DFT results

Q: What does hybrid DFT (HSE06) give for NiAs-type vanadium monotelluride?
A: The calculated band gap is 1.05 eV.

Q: What does DFT (r2SCAN) give for LuScO3 (lutetium scandate) [P6_3cm]?
A: The volume is 12.9 Å³/atom.

Task: estimate the DFT (r2SCAN) result for Zr7CN8 [P-1].
Answer: shear modulus 112 GPa and Young's modulus 281 GPa

Q: What does DFT (r2SCAN) give for Ac2MoO6 [I4_1/acd]?
A: The volume is 16.4 Å³/atom.

Q: What does r2SCAN+rVV10 give for Fe2AlSb [P3m1] (remark: the magnetic order is undecided)?
A: The net magnetic moment is 0.00 μB/atom.

Q: What does DFT (r2SCAN) give for ScFe4Ga8 [I4/mmm]?
A: The density is 7.32 g/cm³, the energy above competing phases is 38 meV/atom, the cohesive energy is 3.71 eV/atom and the states at Fermi level is 0.46 per eV per atom.

Task: estimate the DFT (r2SCAN) result for Nb3Pd (310) [Pm-3n].
Answer: surface energy 2.54 J/m2

Task: estimate the DFT (r2SCAN) result for Cr2W2O9 [C2/c].
Answer: shear modulus 85 GPa and Young's modulus 211 GPa